First-principles data

compound & symmetry & system & theory & remark & substitution energy [eV] \\
\hline
monoclinic In4SeS3 & #6 & substitutional Bi on the S site (Bi_S) (site 1 of 3), 1 in every 12 substituted & GGA-PBE & doubtful: it includes the strain energy of another functional's geometry & 2.43 \\
orthorhombic TaNbW2Se8 & #25 & substitutional Bi on the Se site (Bi_Se) (site 3 of 4), 1 in every 16 substituted & LDA & doubtful: it includes the strain energy of another functional's geometry & 1.69 \\
rhombohedral Ga4P2AsSb & #160 & substitutional Te on the As site (Te_As), 1 in every 4 substituted & GGA-PBEsol & doubtful & 0.78 \\
ceria (CeO2) & Fm-3m & N substituting for O, 1 in 16 & SevenNet-l3i5 (machine-learned potential) & - & 4.94 \\